First-principles data

Cd2HgZn2S5 (#160) | GGA-PBEsol (remark: without LO-TO splitting) | highest phonon wavenumber at q = 0 (without LO–TO splitting) 330 cm^-1
Cd2Hg3STe4 (#8), uniaxial [010] strain of -2.4% | PET-MAD-S 1.6+D3(BJ) (machine-learned potential) (remark: without LO-TO splitting) | highest phonon wavenumber at q = 0 (without LO–TO splitting) 257 cm^-1
MgZrPtAg (#216) | PET-OMAD-S (machine-learned potential) (remark: without LO-TO splitting) | highest phonon wavenumber at q = 0 (without LO–TO splitting) 258 cm^-1
RuNiSi2 (#99) | GGA-PBEsol (remark: without LO-TO splitting) | highest phonon wavenumber at q = 0 (without LO–TO splitting) 411 cm^-1